Computed values

V_O–S complex near the a-La$_2$O$_3$/a-SiO$_2$ interface, distance from interface 1 into the amorphous La$_2$O$_3$: 0.5 Å / TASK (remark: one site in one model; a metastable level in HSE06; includes a wider rearrangement of the stack; the same calculation in HSE06 missed its lab check) / defect level (+2/+1) above E$_V$ of a-La$_2$O$_3$ 1.62 eV